First-principles data

Calculations on MgZnSSe (space group Pmm2) (+2% uniaxial strain along [001]) with GW (G0W0@PBE) yield a theoretical E_g of 3.1 eV. Measurements on Mg0.5Zn0.5O (alloy) find a band gap of 4.5 eV (film, metastable solid solution). With DFT-PBE, we obtain for MgZnO2 (space group P3m1) a theoretical E_g of 1.6 eV.